Calculated properties

When Ti3ReAu2 in P4/mmm, No. 123 is calculated with HISS, the mean atomic volume is 16.4 A^3/atom.
When Mo5RuRhAl in Pmm2 is calculated with DFT-PBEsol, the intrinsic resistivity at 300 K is 47.5 μΩ cm.